- AlH(N(CH3)2) adsorbed on Al/Co-terminated CoAl(110): rev-vdW-DF2 nearest surface Co distance from adsorbate Al 2.32 Å, shortest Al(adsorbate)–Al(surface) bond length 2.78 Å, nearest surface Co distance from adsorbate H 1.54 Å, internal Al-N bond length of the adsorbate 1.78 Å, internal C-N bond length of the adsorbate 1.45 Å, internal Al-H bond length of the adsorbate 1.96 Å